Simulation summary

At the rev-vdW-DF2 level, atomic chlorine adsorbed on the aluminum-terminated (100) surface of NiAl (1.5 Cl atoms/nm², most stable site) shows a vibrational wavenumber of Cl in the frozen host (lowest of its three modes) of 30 cm^-1, a second lowest of the three Cl normal-mode frequencies in a rigid host of 46 cm^-1 and a ν_max(Cl) (highest of 3 modes, fixed host) of 290 cm^-1. At the rev-vdW-DF2 level, atomic Cl on the N-terminated ε-TaN(10-11) surface (1.2 Cl atoms/nm², most stable site) shows a vibrational wavenumber of Cl in the frozen host (lowest of its three modes) of 87 cm^-1, a second lowest of the three Cl normal-mode frequencies in a rigid host of 122 cm^-1 and a ν_max(Cl) (highest of 3 modes, fixed host) of 267 cm^-1.